Computed values

r²SCAN+rVV10 on rev-vdW-DF2 geometries gives an ordered monolayer of the phosphonic acid C6H7O3P (R-PO(OH)2 → RPO3* + H2, R = phenyl) on clean Co(0001) single-crystal surface (coverage 4.76 molecules nm⁻², 2 per surface cell) (remark: not checked against measurements; uncertain by about 0.2 μB) a change in the ferromagnetic slab's spin moment on coating of 1.1 μB per molecule.

r²SCAN+rVV10 on rev-vdW-DF2 geometries gives an ordered monolayer of the thiol C2H6S (R-SH → RS* + ½ H2, R = ethyl) on bare Ni(111) (5.5 molecules per nm², 2 per cell) (remark: not checked against measurements; uncertain by about 0.2 μB) a change in the ferromagnetic slab's spin moment on coating of -0.3 μB per molecule.